DFT results

| Compound | Space group | Case | Method | Remark | Energy relative to the Im-3m order [meV/atom] |
|---|---|---|---|---|---|
| PdCo₃Fe₄ | P4/mmm, No. 123 | P4/mmm order with 33% unlike pairs | DFT (PBE) | doubtful: it includes the strain energy of another functional's geometry | -30.18 |
| Au₄Rb₃Cs | P4/mmm, No. 123 | P4/mmm order with 50% unlike pairs | PET-OMAD-S (machine-learned potential) | - | -0.144 |